The (211) surface of MnRu3 [Pm-3m] was studied in r2SCAN, where its surface energy σ equals 2.63 J m⁻².

Within r2SCAN+rVV10, the Hg4Po3Te(111) surface [Pm, No. 6] is found to have a surface energy σ of 0.21 J m⁻².

Within r2SCAN, the (100) surface of MgB13H11 [C2/m] (remark: may be polar) is found to have a surface energy σ of 0.69 J m⁻².

the ZrN(20-23) surface [P6_3/mmc, No. 194] was studied in PBEsol (remark: perhaps lowered by a distortion), where its surface energy σ equals 1.99 J m⁻².

Within r2SCAN, the (301) surface of Ni5Zn [Pmmn] is found to have a surface energy σ of 2.01 J m⁻².

Within r2SCAN, the Al2VO4(001) surface [P4_122, No. 91] (remark: may be polar) is found to have a surface energy σ of 1.79 J m⁻².

The (112) surface of NbNiAs [Pnma] (no spin) was studied in PBEsol, where its surface energy σ equals 1.63 J m⁻².

Within r2SCAN, the (101) surface of Hf2Ti3C4 [C2/m] is found to have a surface energy σ of 2.11 J m⁻².

Within r2SCAN, the (021) surface of Nb2WCoB3 [Cmcm] is found to have a surface energy σ of 3.59 J m⁻².

the GaSn3Sb(11-1) surface [C2/m, No. 12] was studied in r2SCAN+rVV10, where its surface energy σ equals 0.71 J m⁻².

Within r2SCAN, the Cr2Mn3H5(0001) surface [P-3m1, No. 164] is found to have a surface energy σ of 1.06 J m⁻².

the YAlB4(111) surface [P4/mmm, No. 123] was studied in r2SCAN, where its surface energy σ equals 1.30 J m⁻².

The (211) surface of SrLa2Te4 [I-42d] was studied in r2SCAN, where its surface energy σ equals 0.51 J m⁻².

Within r2SCAN, the ZrMoN2(10-12) surface [P6_3/mmc, No. 194] is found to have a surface energy σ of 1.50 J m⁻².

The (110) surface of MgCd3S4 [I-42m] was studied in r2SCAN, where its surface energy σ equals 0.52 J m⁻².

Within r2SCAN, the (011) surface of Bi2FeO5 [P1] (remark: perhaps lowered by a distortion) is found to have a surface energy σ of 0.54 J m⁻².